DFT results

MgAl$_{2}$O$_{4}$ spinel [Fd$\bar{3}$m], Zn$_{\mathrm{Al}}$ | HSE06 (remark: a lower state may be missing; the host's gap may be too narrow; not checked against measurements) | charge-state transition level (+/0) referenced to the VBM 0.74 eV | charge-state transition level (+/0) under the CBM 6.44 eV | charge-state transition level (0/-) referenced to the VBM 1.40 eV | charge-state transition level (0/-) under the CBM 5.78 eV
diamond cubic Si [Fd$\bar{3}$m], Bi$_{\mathrm{Si}}$-Bi$_{\mathrm{Si}}$ associate, M$_{tot}$ = 0 μ_B at q = +2, M$_{tot}$ = 1 μ_B at q = +1 | r²SCAN (remark: one charge is never the lowest (negative U); the pair isn't bound at some charges; depends on the cell's size; this method missed its lab check) | charge-state transition level (2+/+) referenced to the VBM 0.47 eV | charge-state transition level (2+/+) under the CBM 0.30 eV
rutile GeO2 [P42/mnm], N on O's site, net spin 0 μB at charge +3 and 1 μB at charge +2 | DD-r2SCAN (remark: it has rearranged away from the named sites; one charge is never the lowest (negative U); the same atoms are lower as another defect) | charge-state transition level (3+/2+) referenced to the VBM 1.04 eV | charge-state transition level (3+/2+) under the CBM 3.96 eV
alpha-quartz SiO$_{2}$ [P3$_{2}$21], F$_{\mathrm{i}}$-Ge$_{\mathrm{Si}}$ associate, most stable geometry for each charge state | HSE06 (remark: not checked against measurements) | charge-state transition level (0/-) referenced to the VBM 1.73 eV | shift per unit pressure of the (0/-1) defect level measured from the valence band edge, E$_{T}$ − E$_{V}$ 71 meV/GPa | d[E$_{C}$ − ε(0/-1)]/dP 34 meV/GPa
wurtzite GaN, Mn$_{\mathrm{Ga}}$-Ge$_{\mathrm{Ga}}$ associate, most stable geometry for each charge state | DD-r2SCAN (remark: not checked against measurements) | charge-state transition level (+/0) referenced to the VBM 1.41 eV | shift per unit pressure of the (+1/0) defect level measured from the valence band edge, E$_{T}$ − E$_{V}$ 14 meV/GPa | d[E$_{C}$ − ε(+1/0)]/dP 23 meV/GPa
amorphous indium gallium oxide (In:Ga = 1:1 in atomic ratio) with interstitial oxygen, site hosting a peroxide anion at net defect charge 0, cation–O distances 1.91 Å (Ga) and 2.38 Å (In) for one atom, 2.12 and 2.13 Å (both In) for the other | HSE06 (remark: a learned potential made the glass; not checked against measurements, and a related check on crystals missed; one site in one model) | charge-state transition level (0/2-) referenced to the VBM 1.85 eV
wurtzite BeO, V$_{\mathrm{O}}$, M$_{tot}$ = 1 μ_B at q = -1, M$_{tot}$ = 0 μ_B at q = -2 | DD-r2SCAN (remark: one charge is never the lowest (negative U)) | charge-state transition level (-/2-) referenced to the VBM 9.63 eV | charge-state transition level (-/2-) under the CBM 2.08 eV
α-Al$_{2}$O$_{3}$ [R$\bar{3}$c], Ca$_{\mathrm{Al}}$-C$_{\mathrm{Al}}$ associate, most stable geometry for each charge state | HSE06 (remark: not checked against measurements) | charge-state transition level (-/2-) referenced to the VBM 5.39 eV | shift per unit pressure of the (-1/-2) defect level measured from the valence band edge, E$_{T}$ − E$_{V}$ 15 meV/GPa | d[E$_{C}$ − ε(-1/-2)]/dP 36 meV/GPa